Computed values

Q: What does GGA-PBE give for UTaN3 (Pnma)?
A: The magnetic moment is 0.00 Bohr magnetons per atom.

Task: estimate the HSE06 hybrid DFT result for Ba2LaBiO6 (R-3).
Answer: calculated bandgap 3.82 eV
When Ba2LaBiO6 (phase not stated) is measured, the optical gap is 1.77 eV (powder, square-root (indirect-type) extrapolation, diffuse reflectance).

Task: estimate the r2SCAN meta-GGA result for SrAuAl2Si (I4mm).
Answer: magnetic moment 0.00 Bohr magnetons per atom

Q: What does r2SCAN meta-GGA give for YGaGe (P3m1)?
A: The average volume per atom is 21.0 Å3/atom.

Q: What does r2SCAN+rVV10 give for KRhO2 (R-3m)?
A: The calculated bandgap is 1.80 eV.

Task: estimate the HSE06 hybrid DFT result for Na4P2S6 (sodium hexathiohypodiphosphate) (C2/m).
Answer: magnetic moment 0.00 Bohr magnetons per atom

Q: What does r2SCAN meta-GGA give for LiBeAs (R3m)?
A: The formation energy per atom is -0.54 eV/atom.

Q: What does r2SCAN+rVV10 give for K7Si3C32F21 (P1)?
A: The magnetic moment is 0.00 Bohr magnetons per atom.